Simulation summary

r²SCAN+rVV10 gives the etch step (*Si)2Ge(OH)2 + H2O(g) → (*Si)Ge(OH)3 + *SiH (H2O breaking the Ge-Si back bond; once the site has reacted with 1 H2O) on Si0.5Ge0.5(100)-2×1 with one H saturating the dangling bond of each dimer atom (cleavage of the 2.41 Å bond of the Ge initially coordinated by O at 1.79 and 1.80 Å and Si at 2.40 and 2.41 Å, cell area 1.22 nm²) (remark: one random arrangement of the alloy; so low a frequency is only rough) a TS imag. freq. (lower limit) of 72 1/cm.

HSE06-D3(BJ)//r²SCAN+rVV10 gives the reaction O-H* + HfCp(NMe2)3 → O-Hf(C5H5)(NMe2)2* + HNMe2 (HfCp(NMe2)3 = (cyclopentadienyl)tris(dimethylamido)hafnium) at a full inhibitor layer of acetylacetone (enol) (bound by Hacac + OH* → C5H7O2* + H2O; 3.3 per nm²) on amorphous HfO2 film surface with an areal OH density of 6.7/nm² (lateral cell area: 1.19 nm²) (remark: not checked against measurements; a higher saddle may lie on the way; a surface atom is drawn up, over an unknown barrier; an unconfirmed saddle; one patch of a glass that a learned potential made) an apparent activation energy relative to the separated reactants of 1.63 eV, a reaction barrier from the adsorbed state of 2.41 eV and a transition-state energy difference between the inhibited and uninhibited surfaces (inhibited − uninhibited, each at its best site) of 3.38 eV.

DFT (r2SCAN) gives calcium at the silicon position (Ca_Si) in 4H-SiC (P6_3mc) (Wyckoff 2a site, 4-fold coordinated by C, mean neighbour distance 1.88 Å) a nearest-neighbor Ca-C distance (charge state -2) of 2.23 angstrom and an off-center displacement of Ca (charge state -2) of 0.08 angstrom.

ωB97M-V/SMD//B3LYP-D4 gives the first transition state in the aqueous oxidation of the Si-Sn bond of SiH2(OH)-SnH3 (a cluster model of SiGeSn) by peracetic acid (3 further explicit waters, etchant at 1 mol/L, multistep oxidation; at this point: Si-O forms and 2 H transfers) a Si-Sn WBO (bond to leaving group) of 0.87, an intrinsic atomic orbital partial charge on the central silicon atom of 0.87 e, an IAO charge on the leaving Sn of 0.40 e and a Si-O Wiberg bond order (forming bond) of 0.37.

DFT (r2SCAN) predicts that fcc Rh Σ11 (113)[1-10] symmetric tilt grain boundary containing F solute (Rh-site substitution, d = 1.6 Å from the GB plane, GB area per solute 0.84 nm²) (remark: this method missed its lab check) has an E_seg vs. substitutional solute in bulk Rh (E_seg < 0: segregation favored) of -0.14 eV.

LC-ωPBE-D3(BJ)/SMD//B3LYP-D4 with no outer waters predicts that the aqueous conversion of [VO2(H2PO4)(H2O)3] (distorted octahedral, singlet, ligand bound by 1 phosphoryl O, protonated at phosphoryl O ×2) to [VO(H2PO4)(OH)2] (tetrahedral, singlet, ligand bound by 1 phosphoryl O, protonated at phosphoryl O ×2) (balanced by liquid water; ligand, in any protonation state: phosphate) (remark: not checked against measurements) has a ΔG⦵ at 25 °C of -25.3 kJ/mol.

rev-vdW-DF2 gives substitutional Al at a site 0.7 Å below the Ru(10-10) surface (remark: this method missed its lab check on pure metals) an E_sub (Al replacing Ru, solid Al and Ru as references) of -1.56 eV and a ΔE_seg (this site minus the equivalent site at 4.6 Å depth) of -0.97 eV.

optB88-vdW//rev-vdW-DF2 predicts that CH3C(O)CHC(CH2)O* → CH2C(O)CHC(CH2)O* + H* on Co(0001) (remark: the same calculation in rev-vdW-DF2 missed its lab check) has an intrinsic activation energy of the surface step, from the adsorbed reactant of 0.84 eV.